Computed values

Q: What does PBEsol on HSE06 geometries give for the nitrogen–nitrogen complex (N_O–N_O) in monoclinic zirconium dioxide (charge +1, spin 1/2, on the O site with 3 Zr at a mean 2.09 Å and the O site with 3 Zr at a mean 2.09 Å, about C1 symmetry, nucleus: Zr with 6 O at 2.06 to 2.29 Å and 1 N at 2.21 Å, 2.21 Å from the atom with the most spin)?
A: The quadrupolar coupling constant of ⁹¹Zr is 20.3 MHz and the integrated spin magnetization in the atom's Voronoi volume is 0.014 electrons.

Q: What does hybrid DFT (HSE06) give for the titanium–magnesium complex (Ti_Hf–Mg_Hf) in HZO (Pc, No. 7) (polar orthorhombic phase, Hf and Zr in alternate (001) planes, charge -1, spin 1/2, about C1 symmetry, nucleus: Zr with 7 O at 2.03 to 2.29 Å, 2.29 Å from the atom with the most spin) (remark: this charge is never the stable one)?
A: The quadrupolar coupling constant of ⁹¹Zr is -43.2 MHz, the η is 0.74, the integrated spin magnetization in the atom's Voronoi volume is -0.010 electrons, the s-orbital spin population in the atom's PAW sphere is -0.002 electrons and the integrated d spin density inside the atomic PAW sphere is -0.008 electrons.